First-principles data

Crystal; Symmetry; Functional; Remark; Result
SrCaPdGa; Amm2; r2SCAN meta-GGA; -; "elastic modulus c11 62.3 GPa; elastic modulus c12 27.4 GPa; elastic modulus c13 20.9 GPa; elastic modulus c22 51.6 GPa; elastic modulus c23 28.0 GPa; elastic modulus c33 44.8 GPa"
BFe₄Lu; P6/mmm; r2SCAN meta-GGA; -; boron site moment -0.19 μB
N₃Sc₂Ti; I4/mmm; r2SCAN meta-GGA; -; "per-atom electron population of the occupied Sc(3d) states 1.5; band center ε_3d − EF of occupied Sc states -4.07 eV; per-atom electron population of the occupied Ti(3d) states 2.3; band center ε_3d − EF of occupied Ti states -3.86 eV; per-atom electron population of the occupied N(2p) states 4.2; band center ε_2p − EF of occupied N states -4.31 eV"
Li3Ni5OF11; P1; r²SCAN+U shifted to the HSE06 gap; -; "refractive index n at 55° from [100] (λ = 589 nm) 1.56; refractive index at 589 nm at 5° to the c axis 1.58; RI at 589 nm (vibration direction 31° from b) 1.59"
GeIrPr; Pnma; r2SCAN meta-GGA; -; "elastic modulus c44 72.7 GPa; elastic modulus c55 65.6 GPa; elastic modulus c66 60.2 GPa"
Sr2PuHfN4; P2/m; r2SCAN meta-GGA; -; "electric field gradient (EFG) Vzz at hafnium nuclei 12.2 ×10²¹ V/m²; hafnium electric field gradient (EFG) asymmetry parameter 0.77; magnitude of CQ(Hf) 993 MHz; highest Hf NQR frequency 199 MHz"
TiNbO4; Cmmm; HSE06 hybrid DFT; -; "max. abs. magnetic moment per Ti atom (within atomic spheres) 0.47 μB; max. abs. magnetic moment per Nb atom (within atomic spheres) 0.20 μB"
CdLi₄Pt₂Zn; P4̄m2; r2SCAN meta-GGA; -; "average QTAIM atomic volume of Li 3.4 Å3; average QTAIM atomic volume of Pt 32.1 Å3; average QTAIM atomic volume of Cd 23.1 Å3; average QTAIM atomic volume of Zn 16.2 Å3"
C₅H₃Cl₂HgI₂N; C2/c; r²SCAN+rVV10; -; conduction-band effective mass 1.70 m₀
As₆CaPt₄; C2/c; r2SCAN meta-GGA; -; volume per atom 19.5 A^3/atom
Ga₃Mo₄S₂₄V₈; P1; r2SCAN meta-GGA; -; "convex hull distance ΔE_hull 25 meV/atom; cohesive energy per atom 4.64 eV/atom; ρ 4.25 g/cm3"
In₂La₈Sc; Immm; r2SCAN meta-GGA; -; "average QTAIM atomic volume of La 33.3 Å3; average QTAIM atomic volume of Sc 30.2 Å3; average QTAIM atomic volume of In 40.4 Å3"
OP₂Zr₆; C2/m; r2SCAN meta-GGA; metallic, and in good metals electrons carry most of the heat; "K/μ 1.99; longitudinal sound velocity vL 6.15 km s⁻¹; vt 3.37 km s⁻¹; average sound speed v_avg 3.76 km s⁻¹; Debye characteristic temperature 429 K; lower limit of lattice thermal conductivity 1.1 W/(m·K)"
Cu₅VZn₄; P4/mmm; r2SCAN meta-GGA; -; "dNN(Cu–Zn) 2.52 angstrom; dNN(V–Cu) 2.63 angstrom"
Bi₂CdIrO₈; Cmmm; r2SCAN meta-GGA; -; ΔHf -0.95 eV/atom
Fe₂MgMn₂O₁₆P₄; Pm; r²SCAN+U; -; ΔHf -2.34 eV/atom
NiO₈RuSr₄; Cmmm; r²SCAN+U; -; bulk elastic modulus 127 GPa
antiperovskite AlCSm₃; -; r2SCAN meta-GGA; -; "per-atom electron population of the occupied Sm(5d) states 2.0; band center ε_5d − EF of occupied Sm states -1.58 eV; per-atom electron population of the occupied Al(3p) states 2.5; band center ε_3p − EF of occupied Al states -0.88 eV; per-atom electron population of the occupied C(2p) states 3.2; band center ε_2p − EF of occupied C states -1.76 eV"
LiNaS₄Sb₂; C2; HSE06 hybrid DFT; -; "theoretical minimum direct energy gap 1.34 eV; theoretical band gap with SOC 1.23 eV; theoretical minimum direct band gap with spin-orbit coupling 1.23 eV"
MnO₄; P2/m; r2SCAN meta-GGA; -; "shortest O–O distance 1.33 angstrom; dNN(Mn–O) 1.89 angstrom"
strontium dichromate; P4₂/nmc; r²SCAN + spin-orbit coupling; -; r2SCAN Eg w/ SOC 2.79 eV
I₆SSn₄; C2/m; r²SCAN+rVV10; -; bulk elastic modulus 20 GPa
I₆Sc₂Tl; C2/m; r²SCAN+rVV10; -; "hole mass along the b-axis 3.9 m₀; hole mass 5° off [101̄] 8.0 m₀"
C₁₂H₁₄O₃; P1̄; r²SCAN+rVV10; -; volume per atom 8.7 A^3/atom
Ca6Cu2Ag; Immm; r2SCAN meta-GGA; -; bulk resistivity times mean free path along the axis where the product is largest 28.8 ×10⁻¹⁶ Ω m²
Ba₂O₈SrV₂; R3m; r²SCAN shifted to the HSE06 gap; -; "ordinary refractive index at 589 nm 1.99; refractive index along the c axis at 589 nm 2.02"
Sc₂YZn₂; Cmcm; r2SCAN meta-GGA; -; mean imaginary dielectric constant ε₂ due to interband transitions at wavelengths of 800 to 2500 nm 25
cubic Mn₃B₇O₁₃I boracite; -; r²SCAN+U; -; "electron effective mass mn* (density of states) 13 m₀; effective DOS Nc (T = 300 K) 1.2e+21 per cm³; energy difference from the first conduction band to the next with the same spin 0.00 eV; mh 21 m₀; mdh* 15 m₀; effective DOS Nv (T = 300 K) 1.5e+21 per cm³"
FeMgO₅P; Cc; r²SCAN+U; -; average spin moment per Fe atom including induced moments 5 μB
Na2NiInF7; Pnma; r²SCAN+U; -; volume per atom 12.7 A^3/atom
Al₄Au₃Ca₂In; P4̄m2; r2SCAN meta-GGA; -; N(EF) 0.41 per eV per atom
GeNi₈Sn₂; Immm; r2SCAN meta-GGA; -; "electric field gradient (EFG) Vzz at tin nuclei -4.02 ×10²¹ V/m²; tin electric field gradient (EFG) asymmetry parameter 0.30; electric field gradient (EFG) Vzz at germanium nuclei 7.23 ×10²¹ V/m²; germanium electric field gradient (EFG) asymmetry parameter 0.15; magnitude of CQ(Ge) 34.3 MHz; highest Ge NQR frequency 5.70 MHz"